First-principles data

zinc(II) oxide (ZnO), interstitial As atom, charge state +3, free-carrier scattering neglected, defect concentration 1 × 10²⁰ cm⁻³ by r2SCAN + T-matrix and Boltzmann transport (remark: this method missed its lab check on dopants that give free carriers; the defect's scattering is probably a little low; its structure depends on the supercell's size) -> mean defect-induced phonon scattering rate at 1.5 THz 120 ns⁻¹, mean defect-induced phonon scattering rate at 2 THz 56 ns⁻¹, mean defect-induced phonon scattering rate at 3 THz 160 ns⁻¹, mean defect-induced phonon scattering rate at 4 THz 160 ns⁻¹
4H-carborundum (space group #186), Re at the C position, 4H, C k site, charge state +1, 2 unpaired electrons, off-site Re, free-carrier scattering neglected, defect concentration 1×10²⁰ cm⁻³ by r2SCAN + T-matrix and Boltzmann transport (remark: this method missed its lab check on dopants that give free carriers; the defect's scattering is probably a little low; leaves out scattering by the defect's spin or reorientation) -> mean defect-induced phonon scattering rate at 2 THz 6.3 ns⁻¹, mean defect-induced phonon scattering rate at 3 THz 290 ns⁻¹, mean defect-induced phonon scattering rate at 4 THz 490 ns⁻¹, mean defect-induced phonon scattering rate at 6 THz 76 ns⁻¹, mean defect-induced phonon scattering rate at 8 THz 170 ns⁻¹, mean defect-induced phonon scattering rate at 12 THz 160 ns⁻¹
β-trisilicon tetranitride, interstitial Na atom, charge state +1, free-carrier scattering neglected, defect concentration 1 × 10²⁰ cm⁻³ by HSE06 (partly with r2SCAN force constants) + T-matrix and Boltzmann transport (remark: the same calculation in r2SCAN missed its lab check on dopants that give free carriers; the defect's scattering is probably a little low; this method makes the pure crystal's conductivity far too high; rough, as an atom is too loosely held to be harmonic) -> mean defect-induced phonon scattering rate at 2 THz 0.86 ns⁻¹, mean defect-induced phonon scattering rate at 3 THz 13 ns⁻¹, mean defect-induced phonon scattering rate at 4 THz 8.9 ns⁻¹, mean defect-induced phonon scattering rate at 6 THz 28 ns⁻¹, mean defect-induced phonon scattering rate at 8 THz 81 ns⁻¹, mean defect-induced phonon scattering rate at 12 THz 35 ns⁻¹
beta-Ga2O3 (space group C2/m), Au on Ga's site, octahedral Ga site, neutral, 1e20 defects/cm³ by r2SCAN + T-matrix and Boltzmann transport (remark: this method missed its lab check; the longest shear waves are probably too slow) -> mean defect-induced phonon scattering rate at 1 THz 0.60 ns⁻¹
ZnInGaO4 (space group R3m), Ta on Zn's site, ordered model, charge +3, no free-carrier scattering, 1e20 defects/cm³ by HSE06 (partly with r2SCAN force constants) + T-matrix and Boltzmann transport (remark: the same calculation in r2SCAN missed its lab check on dopants that give free carriers; the defect's scattering is probably a little low; the real, disordered material conducts heat much less well) -> mean defect-induced phonon scattering rate at 0.5 THz 0.076 ns⁻¹, mean defect-induced phonon scattering rate at 1 THz 1.8 ns⁻¹
wurtzite AlN (space group P63mc), Ru on Al's site, charge -2, 3 unpaired electrons, no free-carrier scattering, 1e20 defects/cm³ by HSE06 (partly with r2SCAN force constants) + T-matrix and Boltzmann transport (remark: the same calculation in r2SCAN missed its lab check on dopants that give free carriers; the defect's scattering is probably a little low; leaves out scattering by the defect's spin or reorientation) -> mean defect-induced phonon scattering rate at 2 THz 5.2 ns⁻¹, mean defect-induced phonon scattering rate at 3 THz 500 ns⁻¹, mean defect-induced phonon scattering rate at 4 THz 58 ns⁻¹, mean defect-induced phonon scattering rate at 6 THz 120 ns⁻¹, mean defect-induced phonon scattering rate at 8 THz 160 ns⁻¹, mean defect-induced phonon scattering rate at 12 THz 160 ns⁻¹
indium(III) phosphide (InP), As at the In position, charge state +1, 1 unpaired electron, free-carrier scattering neglected, defect concentration 1 × 10²⁰ cm⁻³ by HSE06 (partly with r2SCAN force constants) + T-matrix and Boltzmann transport (remark: the same calculation in r2SCAN missed its lab check on dopants that give free carriers; the defect's scattering is probably a little low; leaves out scattering by the defect's spin or reorientation; from a small supercell, whose images affect the defect strongly) -> mean defect-induced phonon scattering rate at 0.5 THz 0.25 ns⁻¹, mean defect-induced phonon scattering rate at 1 THz 6.8 ns⁻¹, mean defect-induced phonon scattering rate at 1.5 THz 67 ns⁻¹, mean defect-induced phonon scattering rate at 2 THz 50 ns⁻¹, mean defect-induced phonon scattering rate at 3 THz 74 ns⁻¹
zinc(II) selenide (ZnSe), H at the Se position, 1×10²⁰ cm⁻³ defects in the +1 charge state, H displaced from the lattice site on relaxation, without phonon–carrier scattering by r2SCAN + T-matrix and Boltzmann transport (remark: this method missed its lab check on dopants that give free carriers; the defect's scattering is probably a little low) -> mean defect-induced phonon scattering rate at 0.5 THz 0.30 ns⁻¹, mean defect-induced phonon scattering rate at 1 THz 7.9 ns⁻¹, mean defect-induced phonon scattering rate at 1.5 THz 64 ns⁻¹, mean defect-induced phonon scattering rate at 2 THz 69 ns⁻¹, mean defect-induced phonon scattering rate at 3 THz 72 ns⁻¹